At the AM05 level, a (100) film of Pd2Au6Al (about 14 Å thick (on the ordered crystal's own axes), with Pt for the outermost Au) shows an electron work function of 5.14 eV.